| Formula | Space group | System | Functional | Result |
|---|---|---|---|---|
| θ-Al2Cu | I4/mcm | (101) facet, 7.5 Å thick layer | WC | work function 4.50 eV |
| alpha-tin monoxide | P4/nmm | neutral hydrogen at an interstitial site, biaxial ε_∥ = -0.75% on (001), 32 atoms/cell | PBE+D3(BJ) | maximum host-atom displacement Δr_max 0.481 Å |